Calculated properties

- MgSiO3 glass, one triplet O2 molecule: transition-state theory on r²SCAN on r²SCAN+rVV10 geometries (remark: not checked against measurements; a learned potential made the glass; the search can miss sites where the gas takes an electron or reacts; uncertain by an order of magnitude or more; a real film may be far more permeable; in some cells a lower path may be missing, or counted from a lower form of the glass, or the gas is partly an ion, which semilocal DFT favours) log10 P (P in mol m⁻¹ s⁻¹ Pa⁻¹, dilute gas, 25 °C, median of 5 cells) -65.8, log10 P (P in mol m⁻¹ s⁻¹ Pa⁻¹, dilute gas, 200 °C, median of 5 cells) -47.2, log10 P (P in mol m⁻¹ s⁻¹ Pa⁻¹, dilute gas, 400 °C, median of 5 cells) -37.8, log10 P (P in mol m⁻¹ s⁻¹ Pa⁻¹, dilute gas, 900 °C, median of 5 cells) -28.1
- Nb2O5 glass, one triplet O2 molecule: transition-state theory on PBE0-D3(BJ) on r²SCAN+rVV10 geometries (remark: not checked against measurements; a learned potential made the glass; the search can miss sites where the gas takes an electron or reacts; uncertain by an order of magnitude or more; a real film may be far more permeable; in some cells what the saddle joins is unconfirmed, or the top is approximate, as no saddle converged, or a lower path may be missing) log10 P (P in mol m⁻¹ s⁻¹ Pa⁻¹, dilute gas, 25 °C, median of 5 cells) -44.7, log10 P (P in mol m⁻¹ s⁻¹ Pa⁻¹, dilute gas, 200 °C, median of 5 cells) -34.0, log10 P (P in mol m⁻¹ s⁻¹ Pa⁻¹, dilute gas, 400 °C, median of 5 cells) -28.5
- amorphous ZnSnO3, one H2 molecule, at one cell's bottleneck, centred 1.38 Å from the nearest atom of the undisturbed glass, closest contact H to Zn 1.87 Å: transition-state theory on r²SCAN+rVV10 (remark: not checked against measurements; a learned potential made the glass; bonds of the glass change; for the intact gas, which may also react with the glass; the gas reacts beyond the saddle; the energy may include a settling of the glass; uncertain by an order of magnitude or more; a real film may be far more permeable) log₁₀[P/(mol m⁻¹ s⁻¹ Pa⁻¹)] (that cell, dilute gas, 25 °C) -42.6, log₁₀[P/(mol m⁻¹ s⁻¹ Pa⁻¹)] (that cell, dilute gas, 200 °C) -31.9, log₁₀[P/(mol m⁻¹ s⁻¹ Pa⁻¹)] (that cell, dilute gas, 400 °C) -26.4
- Ga2O3 glass, one Kr atom, at one cell's bottleneck, in a ring of 6 Ga and 6 O atoms, centred 1.69 Å from the nearest atom of the undisturbed glass, closest contact Kr to O 2.55 Å: transition-state theory on r²SCAN+rVV10 (remark: not checked against measurements; a learned potential made the glass; bonds of the glass change; uncertain by an order of magnitude or more; a real film may be far more permeable) log₁₀[P/(mol m⁻¹ s⁻¹ Pa⁻¹)] (that cell, dilute gas, 25 °C) -91.8, log₁₀[P/(mol m⁻¹ s⁻¹ Pa⁻¹)] (that cell, dilute gas, 200 °C) -63.3, log₁₀[P/(mol m⁻¹ s⁻¹ Pa⁻¹)] (that cell, dilute gas, 400 °C) -48.8
- amorphous SiBCN with 8% H (modelled as Si28B24N54C8H10), one NO molecule: transition-state theory on r²SCAN on r²SCAN+rVV10 geometries (remark: not checked against measurements; the glass is a bond-switching model; the search can miss sites where the gas takes an electron or reacts; for the intact gas, which may also react with the glass; may be too low, as a cell with no path isn't counted; uncertain by an order of magnitude or more; a real film may be far more permeable; in some cells what the saddle joins is unconfirmed, or the barrier is only a lower bound for its path, or the top is approximate, as no saddle converged) log10 P (P in mol m⁻¹ s⁻¹ Pa⁻¹, dilute gas, 200 °C, median of 4 cells) -26.8, log10 P (P in mol m⁻¹ s⁻¹ Pa⁻¹, dilute gas, 400 °C, median of 4 cells) -23.4
- borosilicate glass with four B to 15 Si (modelled as Si30B8O72), one NH3 molecule, at one cell's bottleneck, in a ring of 7 Si and 7 O atoms, centred 1.85 Å from the nearest atom of the undisturbed glass, closest contact H to O 2.01 Å: transition-state theory on r²SCAN+rVV10 (remark: not checked against measurements; the glass is a bond-switching model; may hold only below about 10^-2 Pa; a lower path may be missing; uncertain by an order of magnitude or more; a real film may be far more permeable) log₁₀[P/(mol m⁻¹ s⁻¹ Pa⁻¹)] (that cell, dilute gas, 25 °C) -26.6
- TiSi2O6 glass, one triplet O2 molecule, at one cell's bottleneck, in a ring of 1 Ti, 7 Si and 8 O atoms, centred 1.69 Å from the nearest atom of the undisturbed glass, closest contact O to O 2.51 Å: transition-state theory on r²SCAN+rVV10 (remark: not checked against measurements; a learned potential made the glass; the search can miss sites where the gas takes an electron or reacts; uncertain by an order of magnitude or more; a real film may be far more permeable) log₁₀[P/(mol m⁻¹ s⁻¹ Pa⁻¹)] (that cell, dilute gas, 25 °C) -26.3, log₁₀[P/(mol m⁻¹ s⁻¹ Pa⁻¹)] (that cell, dilute gas, 200 °C) -22.3, log₁₀[P/(mol m⁻¹ s⁻¹ Pa⁻¹)] (that cell, dilute gas, 400 °C) -20.2, log₁₀[P/(mol m⁻¹ s⁻¹ Pa⁻¹)] (that cell, dilute gas, 900 °C) -18.0
- GeS2 glass, one HCl molecule: transition-state theory on PBE0-D3(BJ) on r²SCAN+rVV10 geometries (remark: not checked against measurements; a learned potential made the glass; may hold only below about 10^4 Pa; for the intact gas, which may also react with the glass; may be too low, as a cell with no path isn't counted; uncertain by an order of magnitude or more; a real film may be far more permeable; in some cells the top is approximate, as no saddle converged) log10 P (P in mol m⁻¹ s⁻¹ Pa⁻¹, dilute gas, 25 °C, median of 4 cells) -19.3
- organosilicate glass (SiCOH) with one methyl group to each Si (modelled as Si22C22O33H66), one Kr atom, at one cell's bottleneck, centred 1.75 Å from the nearest atom of the undisturbed glass, closest contact Kr to H 2.79 Å: transition-state theory on r²SCAN+rVV10 (remark: not checked against measurements; the glass is a bond-switching model; the barrier is only a lower bound for its path; one of the path's saddles is unconfirmed, so the barrier may be too low; uncertain by an order of magnitude or more; a real film may be far more permeable) log₁₀[P/(mol m⁻¹ s⁻¹ Pa⁻¹)] (that cell, dilute gas, 25 °C) -18.5, log₁₀[P/(mol m⁻¹ s⁻¹ Pa⁻¹)] (that cell, dilute gas, 200 °C) -16.8, log₁₀[P/(mol m⁻¹ s⁻¹ Pa⁻¹)] (that cell, dilute gas, 400 °C) -16.0
- x = 1.75 composition of a-SiOₓ modeled by Si40O70, one NH3 molecule, at one cell's bottleneck, in a ring of 7 Si and 6 O atoms, centred 2.39 Å from the nearest atom of the undisturbed glass, closest contact H to O 2.02 Å: transition-state theory on r²SCAN+rVV10 (remark: not checked against measurements; the glass is a bond-switching model; may hold only below about 10^3 Pa; uncertain by an order of magnitude or more; a real film may be far more permeable) log₁₀[P/(mol m⁻¹ s⁻¹ Pa⁻¹)] (that cell, dilute gas, 25 °C) -21.7
- MgAl2O4 glass, one Kr atom: transition-state theory on rev-vdW-DF2 on r²SCAN+rVV10 geometries (remark: not checked against measurements; a learned potential made the glass; uncertain by an order of magnitude or more; a real film may be far more permeable; in some cells a lower path may be missing, or the top is approximate, as no saddle converged) log10 P (P in mol m⁻¹ s⁻¹ Pa⁻¹, dilute gas, 25 °C, median of 5 cells) -112.6, log10 P (P in mol m⁻¹ s⁻¹ Pa⁻¹, dilute gas, 200 °C, median of 5 cells) -76.4, log10 P (P in mol m⁻¹ s⁻¹ Pa⁻¹, dilute gas, 400 °C, median of 5 cells) -58.0
- amorphous GeSe2, one H2O molecule: transition-state theory on PBE0-D3(BJ) on r²SCAN+rVV10 geometries (remark: not checked against measurements; a learned potential made the glass; may hold only below about 10^3 Pa; uncertain by an order of magnitude or more; a real film may be far more permeable; in some cells a lower path may be missing, or the top is approximate, as no saddle converged, or one of the path's saddles is unconfirmed, so the barrier may be too low) log10 P (P in mol m⁻¹ s⁻¹ Pa⁻¹, dilute gas, 25 °C, median of 5 cells) -15.6
- SnO2 glass, one Kr atom: transition-state theory on r²SCAN on r²SCAN+rVV10 geometries (remark: not checked against measurements; a learned potential made the glass; uncertain by an order of magnitude or more; a real film may be far more permeable; in some cells a lower path may be missing, or what the saddle joins is unconfirmed, or one of the path's saddles is unconfirmed, so the barrier may be too low, or the top is approximate, as no saddle converged) log10 P (P in mol m⁻¹ s⁻¹ Pa⁻¹, dilute gas, 25 °C, median of 5 cells) -122.9, log10 P (P in mol m⁻¹ s⁻¹ Pa⁻¹, dilute gas, 200 °C, median of 5 cells) -82.9, log10 P (P in mol m⁻¹ s⁻¹ Pa⁻¹, dilute gas, 400 °C, median of 5 cells) -62.6
- porous OSG low-k dielectric (SiCOH) with Si:CH3 = 3:2 (represented by Si27C18O45H54), one NO molecule, at the limiting aperture of a single model cell, centered 3.03 Å from the closest atom of the undeformed glass, with a nearest contact of 2.99 Å from diffusant O to network H: transition-state theory on r²SCAN+rVV10 (remark: not checked against measurements; the glass is a bond-switching model; the search can miss sites where the gas takes an electron or reacts; a lower path may be missing; the top is approximate, as no saddle converged; uncertain by an order of magnitude or more; a real film may be far more permeable) log₁₀[P/(mol m⁻¹ s⁻¹ Pa⁻¹)] (that cell, dilute gas, 25 °C) -11.9, log₁₀[P/(mol m⁻¹ s⁻¹ Pa⁻¹)] (that cell, dilute gas, 200 °C) -12.3, log₁₀[P/(mol m⁻¹ s⁻¹ Pa⁻¹)] (that cell, dilute gas, 400 °C) -12.4
- WO3 glass, one Ar atom, at the limiting aperture of a single model cell, centered 2.71 Å from the closest atom of the undeformed glass, with a nearest contact of 2.97 Å from diffusant Ar to network O: transition-state theory on r²SCAN+rVV10 (remark: not checked against measurements; a learned potential made the glass; its cells are open ones, with large voids; may hold only below about 10^5 Pa; a lower path may be missing; the top is approximate, as no saddle converged; uncertain by an order of magnitude or more; a real film may be far more permeable) log₁₀[P/(mol m⁻¹ s⁻¹ Pa⁻¹)] (that cell, dilute gas, 25 °C) -11.6
- low-density amorphous SiO2, one NO molecule: transition-state theory on r²SCAN+rVV10 (remark: not checked against measurements; the glass is a bond-switching model; the search can miss sites where the gas takes an electron or reacts; uncertain by an order of magnitude or more; a real film may be far more permeable; in some cells what the saddle joins is unconfirmed, or the top is approximate, as no saddle converged) log10 P (P in mol m⁻¹ s⁻¹ Pa⁻¹, dilute gas, 25 °C, median of 5 cells) -11.2, log10 P (P in mol m⁻¹ s⁻¹ Pa⁻¹, dilute gas, 200 °C, median of 5 cells) -12.1, log10 P (P in mol m⁻¹ s⁻¹ Pa⁻¹, dilute gas, 400 °C, median of 5 cells) -12.5, log10 P (P in mol m⁻¹ s⁻¹ Pa⁻¹, dilute gas, 900 °C, median of 5 cells) -12.8
- a-SiCN:H (21 at.% H, Si46N32C26H28), one NH3 molecule, at one cell's bottleneck, in a ring of 7 Si, 2 C and 5 N atoms, centred 1.33 Å from the nearest atom of the undisturbed glass, closest contact H to H 1.70 Å: transition-state theory on r²SCAN+rVV10 (remark: not checked against measurements; the glass is a bond-switching model; bonds of the glass change; may hold only below about 10^0 Pa; for the intact gas, which may also react with the glass; counted from a lower form of the glass; a lower path may be missing; uncertain by an order of magnitude or more; a real film may be far more permeable) log₁₀[P/(mol m⁻¹ s⁻¹ Pa⁻¹)] (that cell, dilute gas, 25 °C) -61.2
- GeSe glass, one Ar atom, at one cell's bottleneck, in a ring of 8 Ge and 5 Se atoms, centred 1.97 Å from the nearest atom of the undisturbed glass, closest contact Ar to Se 2.93 Å: transition-state theory on r²SCAN+rVV10 (remark: not checked against measurements; a learned potential made the glass; the top is approximate, as no saddle converged; uncertain by an order of magnitude or more; a real film may be far more permeable) log₁₀[P/(mol m⁻¹ s⁻¹ Pa⁻¹)] (that cell, dilute gas, 25 °C) -40.1, log₁₀[P/(mol m⁻¹ s⁻¹ Pa⁻¹)] (that cell, dilute gas, 200 °C) -30.4, log₁₀[P/(mol m⁻¹ s⁻¹ Pa⁻¹)] (that cell, dilute gas, 400 °C) -25.5
- Sc2O3 glass, one Ne atom: transition-state theory on r²SCAN+rVV10 (remark: not checked against measurements; a learned potential made the glass; uncertain by an order of magnitude or more; a real film may be far more permeable; in some cells one of the path's saddles is unconfirmed, so the barrier may be too low, or a lower path may be missing, or the gas only turns or shifts at the saddle) log10 P (P in mol m⁻¹ s⁻¹ Pa⁻¹, dilute gas, 25 °C, median of 5 cells) -58.1, log10 P (P in mol m⁻¹ s⁻¹ Pa⁻¹, dilute gas, 200 °C, median of 5 cells) -41.8, log10 P (P in mol m⁻¹ s⁻¹ Pa⁻¹, dilute gas, 400 °C, median of 5 cells) -33.5